{"formula": "ordered RuGe0.125Si0.875", "sg": "No. 123", "case": "Sb_Si defect (site 5 of 5), 14.3% Sb doping", "xc": "GGA-PBEsol", "density of states within about 0.4 eV of the Fermi level [states/eV per atom]": 0.277}
{"formula": "MnBeTe2", "sg": "No. 8", "xc": "GGA-PBEsol", "remark": "not the ground state", "net moment [μB/atom]": 1.2}
{"formula": "TaNb4Se2S2(001) slab", "sg": "No. 12", "case": "thickness t = 13.9 Å", "xc": "HSE", "remark": "doubtful: it includes the strain energy of another functional's geometry", "surface energy [J/m2]": 0.8}
{"formula": "CsLaPbF6", "sg": "P3", "case": "neutral H interstitial, 27-atom cell", "xc": "r2SCAN+rVV10", "net spin moment of the cell [μB]": 1, "largest spin moment on one atom [μB]": 0.118}
{"formula": "Y6Ir3CoNi2Zn3", "sg": "No. 44", "xc": "r²SCAN", "energy of formation [eV/atom]": -0.6}
{"formula": "Nb2MoGa2(101) slab", "sg": "No. 127", "case": "thickness t = 7.8 Å", "xc": "PET-MAD-S 1.6 (machine-learned potential)", "surface energy [J/m2]": 2.5}
{"formula": "Y3AuAl3Si2(10-10) slab", "sg": "No. 189", "case": "thickness t = 17.9 Å", "xc": "mBEEF", "density of states within about 0.2 eV of the Fermi level [states/eV per atom]": 0.397}
{"formula": "CdZn4S2Te3", "sg": "Cm", "case": "(010) surface, 8.3 Å film", "xc": "r2SCAN+D3(BJ)-ATM", "calculated smallest direct gap [eV]": 2.396}
{"formula": "MgAg2GeS4", "sg": "I-4", "case": "(100) surface, 8.5 Å film", "xc": "r2SCAN+rVV10", "ionization energy [eV]": 6.2}
{"formula": "In3Al4As4Sb3", "sg": "No. 8", "case": "Mg_Al defect (site 4 of 4), 1/12 substitution", "xc": "LDA", "remark": "doubtful: it includes the strain energy of another functional's geometry", "substitution energy [eV]": 0.2}
{"formula": "Pb5S2SeTe2", "sg": "No. 12", "xc": "HSE", "calculated widest gap near the Fermi level [eV]": 0.928, "calculated gap between filled and empty levels [eV]": 0.928}
{"formula": "CaMgAu2(11-20) slab", "sg": "No. 166", "case": "thickness t = 7.0 Å", "xc": "mBEEF", "density of states within about 0.2 eV of the Fermi level [states/eV per atom]": 0.378}
{"formula": "PbSn2Te3", "sg": "Immm", "case": "(010) surface, 15.9 Å film", "xc": "HISS+SOC", "electron affinity [eV]": 4.2}
{"formula": "LaCoO3(001) slab", "sg": "No. 62", "case": "thickness t = 8.1 Å", "xc": "GGA-PBEsol", "net moment [μB/atom]": 0.3}
{"formula": "CdZnGeSe4", "sg": "No. 82", "case": "Al_Zn defect, 1/5 substitution", "xc": "r²SCAN", "lattice constant a [Å]": 5.551, "lattice constant c [Å]": 11.82, "mean distance from the doped site to its 4 nearest neighbours [Å]": 2.418, "change in volume per atom [%]": 1.129}
{"formula": "FeB4", "sg": "No. 194", "xc": "GGA-PBEsol", "lattice constant a [Å]": 2.854, "lattice constant c [Å]": 9.944}
{"formula": "CoPt2Ni", "sg": "No. 25", "xc": "GGA-PBEsol", "remark": "without LO-TO splitting", "top optical phonon [cm-1]": 235}
{"formula": "MnIr3(111) slab", "sg": "No. 221", "case": "thickness t = 8.7 Å", "xc": "GGA-PBEsol", "net moment [μB/atom]": 0.5}
{"formula": "Sr4BiTe2Br", "sg": "No. 139", "case": "neutral Br_Te defect, supercell of 32 atoms", "xc": "optB88-vdW", "calculated widest gap near the Fermi level [eV]": 1.268, "calculated gap between filled and empty levels [eV]": 0.000}
{"formula": "ScBiSe3", "sg": "P21/m", "case": "(010) surface, 7.9 Å film", "xc": "r²SCAN", "calculated smallest direct gap [eV]": 1.653}
{"formula": "Pt4S3Se5", "sg": "Cm", "case": "sheet, 2 layers", "xc": "r2SCAN+D3(BJ)", "cleavage energy [J/m2]": 0.5}
{"formula": "Ni6BSn2", "sg": "Fm-3m", "case": "neutral Ni vacancy, 36-atom cell", "xc": "r²SCAN", "mean outward shift of the defect site's first shell of neighbours [Å]": -0.106, "largest shift of a host atom [Å]": 0.106}
{"formula": "CaCu2S2", "sg": "P-3m1", "xc": "GGA-PBEsol", "calculated band gap [eV]": 1.2}
{"formula": "Li3Ba2NbN4(001) slab", "sg": "No. 15", "case": "thickness t = 19.1 Å", "xc": "PET-MAD-S 1.6 (machine-learned potential)", "surface energy [J/m2]": 1.0}
{"formula": "CrB-type VB", "sg": "No. 63", "xc": "HSE", "remark": "doubtful: it includes the strain energy of another functional's geometry", "energy of formation [eV/atom]": -1.0, "measured": "formation enthalpy = -33.1 kcal/mol (298 K)"}
{"formula": "Y8SbB18", "sg": "No. 12", "case": "near configuration", "xc": "HSE", "density of states within about 0.4 eV of the Fermi level [states/eV per atom]": 0.204}
{"formula": "Nb2W2Mo(110) slab", "sg": "No. 42", "case": "thickness t = 5.2 Å", "xc": "PET-OMat-S (machine-learned potential)", "surface energy [J/m2]": 2.8}
{"formula": "kesterite-type Cu2ZnSnSe4", "case": "Ir_Sn defect, 12.5% Ir doping", "xc": "SOGGA11", "remark": "doubtful", "net spin moment of the cell [μB]": 0.238, "largest spin moment on one atom [μB]": 0.074}
{"formula": "Pb6SSe2Te3", "sg": "No. 1", "case": "Sb_Te defect (site 2 of 3), 1/6 substitution", "xc": "mBEEF", "remark": "doubtful: it includes the strain energy of another functional's geometry", "substitution energy [eV]": 1.3}
{"formula": "Cs2LiCrBr6(11-20) slab", "sg": "No. 164", "case": "thickness t = 11.2 Å", "xc": "vdW-DF2", "ionization energy [eV]": 6.0}
{"formula": "MgRh2Si(110) slab", "sg": "No. 225", "case": "thickness t = 10.5 Å", "xc": "HSE", "calculated band gap [eV]": 0.0}
{"formula": "CaRu2CP", "sg": "No. 63", "xc": "mBEEF", "density of states within about 0.2 eV of the Fermi level [states/eV per atom]": 0.402}